Task: estimate the r2SCAN meta-GGA result for Li2GeO3 (lithium metagermanate) [Cmc2_1, #36].
Answer: lowest zone-center optical phonon frequency (negative if imaginary) 155.4 cm^-1

Task: estimate the SevenNet-l3i5 (machine-learned potential) result for BaSc2ZrO6 [R32].
Answer: lowest zone-center optical phonon frequency (negative if imaginary) -231.0 cm^-1

Task: estimate the DFT (PBEsol) result for TaNb3N4 [Pmm2, #25] (ε_biax = +4.5% in the (001) plane, all other strains zero).
Answer: lowest zone-center optical phonon frequency (negative if imaginary) 149.4 cm^-1

Task: estimate the PET-MAD-S 1.6 (machine-learned potential) result for AgAl3 [Pm-3m, #221] (constrained to the CuAl3 lattice).
Answer: lowest zone-center optical phonon frequency (negative if imaginary) 159.9 cm^-1

Task: estimate the MACE-MPA-0 (machine-learned potential) result for wurtzite beryllium oxide (+2.4% isotropic strain within the (10-10) plane).
Answer: lowest zone-center optical phonon frequency (negative if imaginary) 299.2 cm^-1

Task: estimate the DFT (PBEsol) result for RuSe2 (ruthenium diselenide) [Pnnm, #58].
Answer: lowest zone-center optical phonon frequency (negative if imaginary) 125.8 cm^-1

Q: What does optB88-vdW give for CoPtAl2 [Fm-3m, #225]?
A: The lowest zone-center optical phonon frequency (negative if imaginary) is 156.3 cm^-1.

Task: estimate the rigid-ion Morse (force field) result for MgZn3O4 [P3m1, #156] (-2.4% isotropic strain within the (11-20) plane).
Answer: lowest zone-center optical phonon frequency (negative if imaginary) 78.68 cm^-1

Task: estimate the MACE-MPA-0 (machine-learned potential) result for Pd2Fe3 [R-3m, #166].
Answer: lowest zone-center optical phonon frequency (negative if imaginary) 51.21 cm^-1

Task: estimate the MACE-MPA-0 (machine-learned potential) result for CaCNSb [R3m, #160].
Answer: lowest zone-center optical phonon frequency (negative if imaginary) 87.84 cm^-1

Task: estimate the DFT (PBEsol) result for Ti4C3N [Pm-3m].
Answer: lowest zone-center optical phonon frequency (negative if imaginary) 296.2 cm^-1

Task: estimate the PET-OMat-S (machine-learned potential) result for fluorite-type niobium dihydride [Fm-3m, #225].
Answer: lowest zone-center optical phonon frequency (negative if imaginary) 1084 cm^-1

Q: What does PET-MAD-S 1.6 (machine-learned potential) give for TaMoCSi [R3m, #160]?
A: The lowest zone-center optical phonon frequency (negative if imaginary) is 155.6 cm^-1.

Q: What does MACE-MPA-0 (machine-learned potential) give for Au3Bi2PS6 [P-3m1, #164]?
A: The lowest zone-center optical phonon frequency (negative if imaginary) is -265.9 cm^-1.

Q: What does DFT-LDA give for IrNiSi2 [P4mm, #99]?
A: The lowest zone-center optical phonon frequency (negative if imaginary) is 142.1 cm^-1.

Q: What does PET-MAD-S 1.6 (machine-learned potential) give for GaAl2Bi3 [P3m1]?
A: The lowest zone-center optical phonon frequency (negative if imaginary) is 31.83 cm^-1.